Nb_Ti in geikielite (MgTiO3) (12.5% Nb-doped) was studied in PBEsol, where its net spin magnetization integrated over the cell equals 0.999 Bohr magnetons and its maximum local spin moment equals 0.121 Bohr magnetons.
Within revPBE, MgGeO3 in C2/m is found to have an electron effective mass of 0.30 m_0.
Within PBE+D3(BJ), a (11-20)-oriented Ga2PAs surface in P3m1, No. 156 (5.9 Å thick) (remark: doubtful: it includes the strain energy of another functional's geometry) is found to have a surface energy per unit area of 0.86 J/m^2.
Fe2Co3Ni3 in P-4m2, No. 115 was studied in r²SCAN, where its D(E) averaged from about 0.4 eV below to about 0.4 eV above E_F equals 0.638 states/eV per atom, its spin polarization near E_F equals -60.22 % and its maximum local spin moment equals 2.967 Bohr magnetons.